Calculated properties

When C₁₅H₁₀Cl₃NO₂ (P1̄) is calculated with r2SCAN+rVV10 shifted to the HSE06 gap, the refractive index for 589 nm light polarised at an angle of 42° to the a-axis is 1.69, the refractive index for 589 nm light polarised at an angle of 49° to the a-axis is 1.95 and the index of refraction at 589 nm for light polarized 35° from the c-axis is 2.06.
We ran r2SCAN+rVV10 shifted to the HSE06 gap on TlZnRuCl6 (P312) and found that its n⊥c (λ = 589 nm) is 2.31 and its refractive index along the c axis at 589 nm is 2.15.